First-principles data

Compound  Space group  System  Functional  Remark  Result  lab value
Zn<sub>2</sub>Cd<sub>3</sub>MgO<sub>6</sub>  Cm  neutral Cd antisite on the Zn site (CdZn) (site 1 of 2), 24-atom supercell, referenced to the pure elements  HSE  doubtful: it includes the strain energy of another functional's geometry  formation energy 1.30 eV  -
PtCo<sub>5</sub>MoTa  Amm2  -  GGA-PBEsol  -  cell length a 4.137 Å; unit cell dimension b 5.254 Å; lattice constant c 8.866 Å  -
ZnHgMgS<sub>3</sub>  C2  Au on the Hg site (AuHg), 1 of 5 replaced  GGA-PBEsol  doubtful: it relaxed to a cell whose proportions differ from the given one's by over 8%  substitutional energy 1.33 eV  -
InCd<sub>6</sub>CuO<sub>8</sub>  P-42m  -  r²SCAN  -  cell length a 5.167 Å; lattice constant c 9.324 Å  -
PtIr<sub>9</sub>W<sub>2</sub>  P4/mmm  neutral W antisite on the Ir site (WIr) (site 3 of 4), 48-atom supercell  HSE  -  DOS within ~0.4 eV of E<sub>F</sub> 0.466 states/eV per atom  -
RbCsHCl  R3m  (11-20) face, 9.1 Å slab  r²SCAN  -  EA 0.45 eV  -
NbV<sub>3</sub>Ta<sub>3</sub>  R-3  -  GGA-PBEsol  -  atomic volume 15.7 Å³ per atom  -
Au<sub>2</sub>ScMgSi<sub>2</sub>  Amm2  Ge on the Si site (GeSi), 1 of 8 replaced  r²SCAN  -  cell length a 6.916 Å; unit cell dimension b 4.199 Å; lattice constant c 7.271 Å; mean distance between the dopant and its 7 nearest neighbours 2.687 Å; relative change in volume per atom 0.668 %  -
SnGe<sub>7</sub>  C2/m  neutral Ge antisite on the Sn site (GeSn), 32-atom supercell  r²SCAN  -  average outward breathing displacement of the defect's nearest neighbours -0.119 Å; largest displacement of a host atom 0.129 Å  -
NbRhAu  I4mm  (110) surface, 9.5 Å film  WC  -  DOS within ~0.2 eV of E<sub>F</sub> 0.593 states/eV per atom  -
AlInMg<sub>3</sub>O<sub>6</sub>  R3m  -  r²SCAN  -  theoretical largest E<sub>g</sub> near the Fermi energy 3.346 eV; theoretical E<sub>LUMO</sub> − E<sub>HOMO</sub> 3.346 eV  -
kesterite ZnCu<sub>2</sub>GeS<sub>4</sub>  I-4  -  HSE  -  theoretical largest E<sub>g</sub> near the Fermi energy 1.962 eV; theoretical E<sub>LUMO</sub> − E<sub>HOMO</sub> 1.962 eV  optical gap = 1.85 eV (kesterite, powder, 298 K, direct-transition Tauc plot, synthesized with 5% sulfur excess, diffuse reflectance)